HISS predicts that near-interfacial V_O in an amorphous HfO2/In3GaZn2O8 bilayer, both layers amorphous (d = 5.5 Å from interface 2 into a-In3GaZn2O8, first shell 1 Ga / 1 In / 1 Zn) (remark: one site in one model; a metastable level in HSE06; the glass itself may hold the carrier; the same calculation in HSE06 missed its lab check) has a Fermi level above the amorphous In3GaZn2O8 VBM at which charge states +1 and 0 have equal formation energy of 2.80 eV.